When Cu2ZnSnS4 [I-4] (+3.6% biaxial strain in the (001) plane) is calculated with r2SCAN meta-GGA, the lattice strain perpendicular to the (001) planes is -4.540 %.

When Ba2GaNbO6 [Fm-3m] (+1.5% biaxial strain in the (111) plane) is calculated with HISS, the computed electronic band gap is 5.41 eV.

When orthorhombic Cd2Hg2ZnS5 [Imm2] is calculated with Stillinger-Weber (force field), the shear modulus (VRH average) is 29.00 GPa, the Young's modulus E in the Hill approximation is 76.27 GPa, the VRH Poisson's ratio is 0.315, the longitudinal sound velocity vl (polycrystalline) is 4.255 km/s, the transverse acoustic velocity vT in polycrystalline form is 2.211 km/s and the elastic Debye temperature θD is 255.9 K.

We ran HSE06 hybrid DFT on tetragonal GaVO4 [I4_1/a] (remark: doubtful: it relaxed to a cell whose proportions differ from the given one's by over 8%) and found that its computed lowest direct band-gap energy E_dir is 4.623 eV, its mh* (harmonic average over directions) is 5.009 m₀, its shear modulus (VRH average) is 25.53 GPa, its Young's modulus E in the Hill approximation is 62.51 GPa, its elastic stiffness coefficient c11 is 159.7 GPa and its elastic stiffness coefficient c12 is 98.55 GPa.

When orthorhombic In3AlAs2Sb2 [Pmm2] (+2% strain applied along the [010] axis) is calculated with GW (G0W0@r²SCAN), the computed lowest direct band-gap energy E_dir is 0.410 eV.

We ran SCAN on cubic MgPd2Sn [Fm-3m] and found that its DOS within ~0.2 eV of EF is 0.338 states/eV per atom and its avg. Fermi velocity vF is 10.15 10⁵ m/s.

We ran PBEsol+DMFT on rhombohedral NaRhS2 [R-3m] and found that its max. long-lived d moment (PM state) is 0.000 Bohr magnetons and its largest unscreened (instantaneous) d-shell local moment is 1.159 Bohr magnetons.

We ran mBEEF on Na2SnGeCl6 [R3] and found that its volume per atom is 30.9 Å³ per atom.

When rhombohedral Hf2Ru3Ni [R-3m] is calculated with DFT (PBEsol), the volume per atom is 15.2 Å³ per atom.

We ran SevenNet-l3i5 (machine-learned potential) on tetragonal TiWC [I4_1md] (remark: doubtful: it relaxed to a cell whose proportions differ from the given one's by over 8%) and found that its elastic stiffness coefficient c44 is 91.12 GPa, its VRH Poisson's ratio is 0.351, its longitudinal sound velocity vl (polycrystalline) is 5.508 km/s, its transverse acoustic velocity vT in polycrystalline form is 2.642 km/s and its elastic Debye temperature θD is 379.6 K.

We ran DFT (PBEsol) on cubic RhAsSe [P2_13] and found that its static dielectric constant ε0 is 26.2.

We ran HSE06 hybrid DFT on orthorhombic ScGa2AlN4 [Cmmm] and found that its me* is 0.23 m₀.

We ran r2SCAN meta-GGA on tetragonal TiV3 [P4/mmm] (fixed TiNb3 cell) (remark: doubtful) and found that its DOS within ~0.2 eV of EF is 1.157 states/eV per atom, its avg. Fermi velocity vF is 2.188 10⁵ m/s, its spin polarization near the Fermi level is -42.61 % and its highest spin magnetic moment among all atomic sites is 2.240 Bohr magnetons.

When tetragonal CsLiI2 [P4/nmm] (-3% strain applied along the [001] axis) is calculated with mBJ, the computed electronic band gap is 4.92 eV.

When monoclinic Ga3SnCN3 [Pm] is calculated with PET-OMat-S (machine-learned potential), the frequency of the lowest Γ-point optical mode (negative values denote imaginary frequencies) is 114.0 cm⁻¹.

We ran DFT (PBEsol) on In6PSb5 [C222] and found that its shear modulus (VRH average) is 21.82 GPa, its Young's modulus E in the Hill approximation is 56.48 GPa, its highest Γ-point phonon frequency of the simulation cell is 284.4 cm⁻¹, its VRH Poisson's ratio is 0.294, its HV (empirical estimate) is 3.295 GPa and its longitudinal sound velocity vl (polycrystalline) is 3.659 km/s.

We ran HSE06 hybrid DFT on tetragonal BaLaO [P4/nmm] and found that its volume per atom is 40.3 Å³ per atom.

We ran HISS on trigonal W3MoS2Se6 [P3m1] (under biaxial strain of +1.5% in the (0001) plane, other dimensions fixed) and found that its computed lowest direct band-gap energy E_dir is 0.847 eV.

When c-BN (-1.5% strain applied along the [111] axis) is calculated with DFT (PBEsol), the ΔE vs. the undeformed cell is 4.306 meV per atom and the longitudinal stress in uniaxial tension (+) or compression (−) is -15.38 GPa.

When tetragonal Y2TiRh3 [P4/mmm] is calculated with r2SCAN meta-GGA, the c-axis resistivity–mean free path product is 11.88 10⁻¹⁶ Ω m².

When tetragonal Ag4SnSb [P4mm] is calculated with HSE06 hybrid DFT, the DOS within ~0.4 eV of EF is 0.272 states/eV per atom.

When monoclinic Ba2SiSe5 [Cm] is calculated with HSE06 hybrid DFT, the computed lowest direct band-gap energy E_dir is 2.017 eV and the mh* (harmonic average over directions) is 0.800 m₀.

When rhombohedral La2CrNiO6 [R-3] is calculated with DFT (PBEsol), the volume per atom is 11.3 Å³ per atom.

We ran r2SCAN meta-GGA on orthorhombic TaMo2 [Cmcm] (fixed WMo2 cell) and found that its average nearest-neighbor distance ⟨dNN⟩ is 2.710 Å and its average of the 8 shortest interatomic distances from the Ta site is 2.751 Å.

We ran HSE06 hybrid DFT on trigonal HgZn3Se2Te2 [P3m1] (-1.5% strain applied along the [11-20] axis) and found that its computed lowest direct band-gap energy E_dir is 0.454 eV.

We ran r²SCAN-L on GeNb3C3Sn [Pmm2] (+1.5% biaxial strain in the (001) plane) and found that its DOS within ~0.2 eV of EF is 0.500 states/eV per atom.

We ran DFT-LDA on Hf3ZrC4 [Pm-3m] (remark: doubtful: it includes the strain energy of another functional's geometry) and found that its formation energy is -1.04 eV/atom.

When tetragonal MoAuZn [P4mm] is calculated with HSE06 hybrid DFT, the formation energy is 0.19 eV/atom.

When Cu7Si [Fm-3m] (+0.5% uniaxial strain along [110]) is calculated with GFN1-xTB (tight binding), the volume per atom is 13.9 Å³ per atom.

We ran r²SCAN+D3(BJ)-ATM on monoclinic Li2InRhO4 [P2/m] and found that its mh* (harmonic average over directions) is 2.154 m₀.

When rhombohedral Ti2Pt2GeSi [R3m] (under biaxial strain of -3% in the (0001) plane, other dimensions fixed) is calculated with r2SCAN meta-GGA, the computed lowest direct band-gap energy E_dir is 1.471 eV.

When ScInCl4Br2 [C2] is calculated with DFT-LDA, the highest Γ-point phonon frequency of the simulation cell is 324.5 cm⁻¹.